LDA run on CrMnTe2 [#164], (11-20) surface plane, 8.2 Å thick layer finished: electron work function = 4.36 eV
revTPSS run on TiNiGe [#62], (100) surface plane, 12.4 Å thick layer finished: electron work function = 2.81 eV
LDA run on Ru3Pt [#44], (100) surface plane, 8.1 Å thick layer finished: electron work function = 4.92 eV
PBEsol run on CoNiCu [Imm2], (100) surface, 3.7 Å film finished: electron work function = 4.51 eV
LDA run on orthorhombic TiNiSi, (010) surface plane, 5.4 Å thick layer finished: electron work function = 4.64 eV
PBEsol run on WMo [#65], (010) surface plane, 8.9 Å thick layer finished: electron work function = 4.85 eV
LDA run on NiH [Fm-3m], (001) surface, 11.0 Å film finished: electron work function = 5.20 eV
AM05 run on Ti2CN [#164], (10-10) surface plane, 5.2 Å thick layer finished: electron work function = 2.35 eV